[r²SCAN] tetragonal Ni9Al2Te (P4/mmm): bulk modulus = 189 GPa
[r²SCAN] monoclinic Ac2MgTiS6 (C2/m): mean electron mass = 1.20 m_e
[r²SCAN] cubic Ti3IrAl2N (Fd-3m): electrons per atom (filled shells, Ti 3d) = 2.8, band centre from the Fermi level (filled shells, Ti 3d) = -2.00 eV, electrons per atom (filled shells, Ir 5d) = 8.1, band centre from the Fermi level (filled shells, Ir 5d) = -3.49 eV, electrons per atom (filled shells, Al 3p) = 2.4, band centre from the Fermi level (filled shells, Al 3p) = -3.41 eV
[r2SCAN+rVV10] tetragonal Cs2EuI2Cl2 (I4/mmm): computed band gap = 1.25 eV